Computed values

Crystal	Symmetry	Theory	Remark	E$_f$ [eV per atom]
tetragonal TaTi$_6$Nb$_5$Al$_{12}$	I4mm, tetragonal	DFT-PBEsol	-	-0.35
LaZr2Ir2	I4/mmm	r²SCAN+SOC	doubtful: it includes the strain energy of another functional's geometry	-0.86
orthorhombic Ge$_6$Se$_5$S	Imm2, orthorhombic	PET-MAD-S 1.6 (machine-learned potential)	doubtful: it includes the strain energy of another functional's geometry	-0.10
monoclinic La$_2$ScTiO$_6$	P2$_1$/c, monoclinic	MACE-MPA-0 (machine-learned potential)	-	-3.53
tetragonal LaRuCoB$_2$	I$\bar{4}$m2, tetragonal	BEEF-vdW	doubtful: it includes the strain energy of another functional's geometry	-0.44
triclinic ordered Zn$_{0.2}$Cd$_{0.8}$S$_{0.8}$Se$_{0.2}$	P1, triclinic	BEEF-vdW	doubtful: it includes the strain energy of another functional's geometry	-0.69
monoclinic BaAgSbSe$_3$	P2$_1$/m, monoclinic	DFT-r2SCAN	-	-0.94
orthorhombic Ag$_2$Ga$_3$Sn$_3$	C222, orthorhombic	SevenNet-l3i5 (machine-learned potential)	-	0.06